DFT results

At the r2SCAN on r2SCAN+rVV10 geometries level, a surface O atom (bonded to Si, and to Hf of the adsorbate; 0.1 Å below the adsorbate-free surface's top heavy atom) beside reacted Hf(OMe)4 (split into C3H9HfO3 (on O) and CH3O (on Si)) on amorphous SiO2 with 4.1 F atoms/nm² (surface concentration Γ = 0.69 nm⁻²) (remark: one small patch, and a learned potential made the glass; the surface is metastable, as it has a lower form; other products may be lower) shows an O Bader charge (ground state) of -1.47 e and a Bader charge on core-ionised O, counting the hole's positive charge of -0.82 e.